* densified amorphous SiO2 network, reaction Si-O + NH3 → Si-NH2 + H-O of one molecule with one Si-O bond, at one 1.61 Å bond picked as typical, with the attacked Si bonded to 4 O, and the leaving O to 2 Si at an angle of 148° to the bond: r2SCAN on r2SCAN+rVV10 geometries (remark: barely checked against measurements; the glass is a bond-switching model; probably about 0.2 eV too low, to judge by coupled cluster on molecules; a higher saddle may lie on the way) E(TS) − E(free molecule) − E(empty glass) 2.62 eV, transition-state energy above the molecule's lowest state beside the bond 2.53 eV